1. ferroelectric orthorhombic hafnia, substitutional Y impurity at the Hf site, charge +1, spin 1, about C1 symmetry: r2SCAN on HSE06 geometries (remark: a lower, rearranged state exists; the defect's images may have set the spin's place; the electron may be partly the host's own) total net spin on hafnium atoms -0.08 electrons, total net spin on oxygen atoms 2.07 electrons, total net spin on yttrium atoms 0.00 electrons